Calculated properties

Within transition-state theory on HSE06-D3(BJ)//r2SCAN+rVV10 with a ωB97M-V cluster correction, the reaction PH3(g) → PH2* + H* (dissociative adsorption) at the two atoms of one dimer (bare Si and bare Si) on chlorine-passivated (2×1) reconstruction of the silicon (001) surface, outside the reaction site (surface supercell of 2.36 nm²) (remark: r2SCAN+rVV10 missed its lab check on barriers) is found to have a log10(k/s⁻¹) from the adsorbed state at 1000 °C of 9.0.